Calculated properties

hexagonal Ni6Ge2P [P-6, no. 174] | DFT-r2SCAN | magnetization M: 0.00 Bohr magnetons per atom
monoclinic Bi2O3 [Cm, no. 8] | r²SCAN+rVV10 | magnetization M: 0.00 Bohr magnetons per atom
orthorhombic Co5Lu2B4 [Fmmm, no. 69] | DFT-r2SCAN (remark: the magnetic order is undecided) | magnetization M: 0.02 Bohr magnetons per atom
rhombohedral SrSiF6 [R-3m, no. 166] | DFT-r2SCAN | magnetization M: 0.00 Bohr magnetons per atom